{"formula": "baddeleyite (ZrO2)", "case": "Si_Zr–Si_Zr center, charge -1, spin 1/2, about C1 symmetry, nucleus: Zr with 7 O at 2.03 to 2.31 Å, 5.79 Å from the atom with the most spin", "xc": "DFT-HSE06", "remark": "hardly checked against measurements for such a metal; this charge is never the stable one; much of the isotropic part may be the PAW potential's error; the isotropic part is numerically unsure by about 3 MHz; the orbital term is left out, and may be large; the isotropic part lacks core polarization", "zirconium-91 principal hyperfine coupling (smallest in magnitude) [MHz]": -7.87, "zirconium-91 principal hyperfine coupling (intermediate in magnitude) [MHz]": -9.29, "⁹¹Zr principal hyperfine coupling constant of largest magnitude [MHz]": -9.85}
{"formula": "ordered Hf0.5Zr0.5O2", "sg": "Pc", "case": "Sc_Hf–H_i center, polar orthorhombic phase, Hf and Zr in alternate (001) planes, charge -1, spin 1/2, about C1 symmetry, nucleus: Zr with 7 O at 2.06 to 2.30 Å, with the most spin", "xc": "DFT-HSE06", "remark": "hardly checked against measurements for such a metal; this charge is never the stable one; much of the isotropic part may be the PAW potential's error; the isotropic part is numerically unsure by about 3 MHz; the orbital term is left out, and may be large; the isotropic part lacks core polarization", "zirconium-91 principal hyperfine coupling (smallest in magnitude) [MHz]": 11.0, "zirconium-91 principal hyperfine coupling (intermediate in magnitude) [MHz]": 58.5, "⁹¹Zr principal hyperfine coupling constant of largest magnitude [MHz]": 64.6}